Simulation summary

| Formula | Space group | Functional | Result |
|---|---|---|---|
| AsCa₂CdP | Cmc2₁, No. 36 | DFT (r2SCAN) | crystallographic density Dx 4.02 g/cc; ΔE vs. competing phases -5 meV per atom; cohesive energy (E_coh) 3.41 eV atom⁻¹ |
| NiSbTi | F4̄3m, No. 216 | r2SCAN+rVV10 | crystallographic density Dx 7.41 g/cc; ΔE vs. competing phases 48 meV per atom; cohesive energy (E_coh) 4.77 eV atom⁻¹; density of states at the Fermi energy 0.74 per eV per atom |
| LiYTl | P63/mmc | DFT (r2SCAN) | crystallographic density Dx 7.01 g/cc; ΔE vs. competing phases -9 meV per atom; cohesive energy (E_coh) 3.00 eV atom⁻¹; density of states at the Fermi energy 0.36 per eV per atom |
| CuLaSn₂ | P4/nmm, No. 129 | DFT (r2SCAN) | crystallographic density Dx 7.18 g/cc; ΔE vs. competing phases 102 meV per atom; cohesive energy (E_coh) 4.08 eV atom⁻¹; density of states at the Fermi energy 0.60 per eV per atom |